DFT results

crystal & symmetry & case & theory & remark & result \\
\hline
(100)-oriented Rh3Ir surface & I4/mmm, tetragonal & 9.5 Å film & rev-vdW-DF2 & doubtful: it includes the strain energy of another functional's geometry & surface energy 2.97 J/m^2 \\
V2PtS6 & C2/m, monoclinic & sheet, 1 layer & LDA & - & DOS near E_F (about ±0.2 eV) 0.202 states/eV per atom \\
ZrHfSe2Te2 & P3m1, trigonal & Sc_Zr (site 1 of 2), 1 in 6 & r²SCAN+D3(BJ) & - & DOS near E_F (about ±0.4 eV) 0.167 states/eV per atom \\
(110)-oriented Al3CuFe2 surface & P4/mmm, tetragonal & 4.1 Å film & PBEsol & - & surface energy 1.86 J/m^2 \\
β1-trinickel silicide & - & Ir_Si, 1 in 8 & TASK & - & DOS near E_F (about ±0.4 eV) 0.850 states/eV per atom \\
tetragonal barium tungstate & - & Ge_W, 1 in 4 & TPSS & - & net magnetic moment of the simulation cell (spin only) 2 μ_B; maximum site-projected spin moment 0.505 μ_B \\
KTlO2 & R-3m & (11-20) surface, 3.4 Å film & HISS & - & electron affinity (EA) 2.21 eV \\
CsCl-type CuPd & - & Au_Pd, 1 in 16 & r2SCAN & - & lattice constant a 2.985 angstrom; average bond length at the dopant site (8 nearest neighbors) 2.609 angstrom; ΔV_atom/V_atom 0.514 % \\